When a neutral Al antisite on the Pt site in tetragonal Al₂Ni₂PtCoMn₂ (P4̄m2) (32-site supercell) is calculated with PBEsol, the average nearest-neighbor outward relaxation at the defect site is -0.010 angstrom and the largest displacement magnitude among host-lattice atoms is 0.060 angstrom.
We ran MS1 on Sc substituting for Hf (site 2 of 2) in Hf4ZnGeC2 (P-6m2) (1 in 16) and found that its DOS near E_F (about ±0.4 eV) is 0.422 states/eV per atom.
When tetragonal Zr₄NO (I4₁md) is calculated with PBEsol, the DOS near E_F (about ±0.4 eV) is 0.492 states/eV per atom.
We ran HSE06 on a (110) slab of monoclinic Mo₄W₃Ta₄ (C2/m) (13.3 Å thick film) and found that its computed VBM–CBM gap is 0.00 eV.
When a (112̄0) slab of rhombohedral In₂Zn₂O₅ (R3m) (5.2 Å thick film) is calculated with r2SCAN, the E_vac − E_CBM is 4.40 eV.
When a neutral As vacancy (site 3 of 3) in Y6PAs5 (C2/m) (36-atom cell, from the pure elements) is calculated with PBEsol, the defect formation energy is 3.26 eV.
When a substitutional Ti impurity at the Te site (site 4 of 5) in rhombohedral Ga₇Te₁₀ (R32) (1 out of 20) is calculated with HISS, the computed largest spacing between adjacent energy levels near the Fermi level is 1.277 eV and the computed E_gap (HOMO-LUMO) is 1.277 eV.
When Ba3Ga4Si2 (C2/m) is calculated with HSE06, the DOS near E_F (about ±0.4 eV) is 0.351 states/eV per atom.
When a (010) slab of monoclinic Tl₃Fr₂I₅ (C2/m) (5.1 Å thick film) is calculated with HSE06, the surface energy γ is 0.08 J/m2.
We ran PBEsol+DMFT on D03 Fe₃Ge and found that its largest paramagnetic-state d-shell local moment at long times is 2.353 Bohr magnetons and its instantaneous d-shell moment (maximum over sites) is 2.609 Bohr magnetons.
When a (001) slab of monoclinic AgBS₂ (C2/c) (6.9 Å thick film) is calculated with LDA, the ionization energy is 6.21 eV.
We ran HSE06 on a substitutional Ta impurity at the In site (6-fold site) in trigonal In₃Pt₂ (P3̄m1) (1 out of 18) (remark: doubtful: it includes the strain energy of another functional's geometry) and found that its substitution energy E_sub is 1.12 eV.